compound; space group; case; method; remark; result
BiSb3Se2Te4; Cm; (010) surface, 4.2 Å film; PBEsol; -; E_surf 0.26 J/m²
Si₂GeSn; R3m; (112̄0) face, 4.1 Å thick hydrogen-passivated film; PBEsol; -; calculated E_g^dir 1.929 eV
VTaTi₂Ge₂Si₆; C2; -; PBEsol; -; "mean V–neighbor distance (10 nearest neighbors) 2.642 Å; mean Ta–neighbor distance (10 nearest neighbors) 2.702 Å"
TiHfGeSi₃; C2; -; PBEsol; -; V/N 15.3 Å³ per atom
GaAl3O6; Cm; N substituting for O (site 1 of 6), 1 in 18; SevenNet-l3i5 (machine-learned potential); -; substitutional energy 5.18 eV
Pd2GeSi; Pmn21; -; PET-OMAD-S (machine-learned potential); without LO-TO splitting; top zone-centre optical mode 360 cm-1
HfSTe; P3m1; 2D slab, number of layers: 1; LDA; -; density of states N(E) averaged over approximately E_F ± 0.2 eV 0.250 states/eV per atom
SnSSe; P3m1; sheet, 1 layer; PET-MAD-S 1.6 (machine-learned potential); doubtful: it includes the strain energy of another functional's geometry; ΔE_f -0.43 eV atom⁻¹
zinc-blende SnC; F-43m; (110) surface, 7.1 Å film, hydrogen-capped; MACE-MPA-0 (machine-learned potential); -; surface formation energy with respect to the bulk and H₂ molecules -0.619 J/m²
SnGe₃Te₄; Cm; (010) face, t_film = 4.2 Å; PBEsol; -; E_surf 0.28 J/m²
calcium ruthenium trioxide; Pnma; (100) face, t_film = 8.3 Å; PBEsol; -; electron work function 4.54 eV
Zn₂MgO₃; P31m; neutral V_{Zn} defect (site 2 of 2), simulation box of 36 atoms; PBEsol; -; "mean radial displacement of the defect's first coordination shell (positive outward) 0.185 Å; maximum atomic displacement in the host lattice 0.195 Å"
Pt₂SSe₃; Pm; 2D slab, number of layers: 1; optB88-vdW; doubtful; E_vac − E_CBM 4.78 eV
tungsten sulfide selenide; C2/m; 2D slab, N = 3 layers; r²SCAN+D3(BJ); -; cleavage energy 0.47 J/m²
BAl₂P₂As; Imm2; (100) face, t_film = 5.5 Å; PBE; doubtful: it includes the strain energy of another functional's geometry; E_surf 0.94 J/m²
Mo3Se2S4; P1; sheet, 2 layers; PBE+D3(BJ); doubtful; E_vac − E_CBM 4.10 eV